Computed values

Crystal	Space group	Functional	Volume [Å³/atom]
Ba$_2$PtCu	No. 160	r²SCAN	37.0
Cd$_5$ZnS$_4$Te$_2$	No. 25	PET-OMat-S (machine-learned potential)	28.2
BaCoTaO5	C2/c	MACE-MPA-0 (machine-learned potential)	15.0
Hg2Mg2Zn2SSe5	Cm	PET-OMAD-S (machine-learned potential)	25.1